First-principles data

crystal  symmetry  system  method  remark  CBM effective mass [mₑ]  experimental value
ScB2N3  Fmm2  -  rVV10  -  0.56  -
PbAl2Te4  I422  -  rev-vdW-DF2  -  0.16  -
cubic BaBiNaO6Zr  F-43m  (001)-plane biaxial strain: -1.2%  PBE  doubtful  0.34  -
FeOCl-type BrNTi  -  (001)-plane biaxial strain: +1.5%  WC  doubtful  0.24  -
orthorhombic Ba3HfO9Ti2  Pmm2  (001) plane strained biaxially by +1.6%, remaining dimensions unchanged  LAK  -  0.98  -
orthorhombic BaBr3Cs  Pnma  -  PBE  -  0.38  -
rhombohedral Al2GaO6Y  R3  -  r2SCAN  -  0.40  -
cubic F6FeKRb2  Fm-3m  -  PBE  doubtful  9.03  -
orthorhombic HfO6Sn2Ti  Amm2  uniaxially strained by -1.2% along [001]  revPBE  -  1.00  -
orthorhombic N2OTi2  Cmc21  -  PBEsol  -  0.93  -
thortveitite-type O7Si2Y2  -  sheared by +3.38% between the [010] and [100] axes  r2SCAN  doubtful: the differences between the cells may be largely numerical noise or rounding  0.52  -
trigonal Mo4S3Se3Te2  P3m1  -  PBE+D3(BJ)  doubtful: the gap is so narrow that the bands may be inverted  0.76  -
tetragonal GeSc2Se2Te2  I-4m2  -  r2SCAN  -  0.50  -
monoclinic Ga2O6ScY  P21/c  (001)-plane biaxial strain: -3%  GLLB-SC  -  0.46  -
cubic N4Si3  -  (110)-plane biaxial strain: +0.8%  GFN1-xTB (tight binding)  -  1.03  N4Si3 (amorphous): electron mass 0.5 m_e (film, approximate value)
Cs2NaAuCl6  I4/mmm  +2.4% biaxial strain in the (110) plane, other dimensions held  PBE+D3(BJ)  -  1.71  -